Computed values

magnesium oxide (MgO), chromium replacing magnesium ($\mathrm{Cr_{Mg}}$), charge +1, 3 unpaired electrons by DFT-r2SCAN → on-site IFC of Cr (isotropic) 22.7 eV/Å²
gallium arsenide (GaAs), chromium replacing gallium ($\mathrm{Cr_{Ga}}$), charge -1, 4 unpaired electrons by DFT-r2SCAN (remark: rough, as its electronic state depends on the k-points; sensitive to a small gap between the defect's levels) → Cr self-force constant along the softest principal axis 8.1 eV/Å², Cr self-force constant in the principal direction of intermediate stiffness 9.4 eV/Å², on-site force constant of Cr along the stiffest direction 9.6 eV/Å²